DFT results

1. Ca1 In6 Ni2 Pd2 (Amm2): r²SCAN+rVV10 DOS within ~0.4 eV of E_F 0.401 states/eV per atom
2. As2 Ni4 P2 Pd1 Rh3 (P1): r²SCAN atomic volume 12.7 Å³ per atom
3. Ba4 O7 S1 Sn2 (C2/m): HISS+SOC calculated E_g^dir 4.004 eV
4. Mn2 Nb1 Zr1 (P4/mmm): MGGAC (remark: doubtful) Fermi-surface average of v_F 4.493 10⁵ m/s
5. As4 Cd2 Ge1 Si1 (I4̄2m), at the lattice parameters of Cd₂SnSiAs₄: r²SCAN DOS within ~0.2 eV of E_F 0.162 states/eV per atom
6. low cristobalite (silica), [001]–[100] shear strain: +4.5%: HSE06 mean nearest-neighbor separation 1.607 Å, minimum first-shell distance around Si 1.601 Å, longest Si–X distance (X = first-shell neighbor) 1.619 Å
7. Ba2 F2 Li2 S1 Te1 (P4mm): PBEsol+D3 calculated bandgap 2.54 eV
8. Ag5 Al2 (I4/mmm): GGA-PBEsol (remark: without LO-TO splitting) highest Γ-point phonon frequency 238 1/cm
9. P1 Pt1 (R3̄m), under biaxial strain of -1.5% in the (0001) plane: PET-MAD-S 1.6 (machine-learned potential) atomic volume 16.5 Å³ per atom
10. Ag1 F6 Rb2 Tl1 (C2/m), +2% [100] uniaxial strain, lateral dimensions fixed: GGA-PBEsol ΔE vs. the undeformed cell 0.755 meV/atom, uniaxial stress (+ tensile, − compressive) 1.163 GPa
11. Mo2 S3 Se3 Ta1 (Cm), under biaxial strain of +1.5% in the (001) plane: LDA DOS within ~0.2 eV of E_F 0.350 states/eV per atom
12. B2 RhFe (Pm-3m), on the lattice of RhGa: r²SCAN+SOC net magnetization 2.20 μB/atom; vs experimental value: unstrained RhFe (CsCl-type, Pm-3m): saturation moment per atom = 1.85 μB (polycrystal, 52.0 at.% Rh; high-temperature ferromagnetic phase, extrapolated to 0 K, magnetization)